Computed values

| Compound | Space group | Case | Method | Remark | A$_{iso}$(⁶⁹Ga) [MHz] | Axial hyperfine coupling constant b of ⁶⁹Ga (with A∥ = a + 2b) [MHz] |
|---|---|---|---|---|---|---|
| wurtzite GaN | P63mc | Zn on Ga's site next to Zn on Ga's site, charge -1, spin 1/2, about Cs symmetry, nucleus: Ga with 4 N at 1.93 to 1.95 Å, 1.93 Å from the atom with the most spin | PBEsol on HSE06 geometries | the isotropic part lacks core polarization | -51.7 | -1.93 |